Calculations on the gas-phase dissociative ionization e⁻ + MoMeF3 → MoMeF2⁺ + F + 2 e⁻ with ωB97M-V//ωB97X-D3(BJ) (remark: not checked against measurements) yield an E_th (thermochemical, 0 K) of 13.54 eV.